First-principles data

Crystal & Space group & Case & Functional & Nearest-neighbor distance averaged over all atoms [Å] & Shortest Ga nearest-neighbour distance [Å] & Maximum first-shell bond length around gallium [Å] \\
\hline
Ag2Ga & P-62m & +1% biaxial strain in the (0001) plane, other dimensions held & PBE & 2.786 & 2.743 & 2.948 \\